rhombohedral CeIr3 in #166 by PET-OMat-S (machine-learned potential) => energy of formation -0.61 eV/atom
CaCdSn4Cu2O8 in I4mm by PBE+D3(BJ) => energy of formation -1.23 eV/atom